Calculations on vacancy-ordered double perovskite cesium hexachlorotungstate(IV) with DFT (PBE) yield a bulk modulus B of 16 GPa.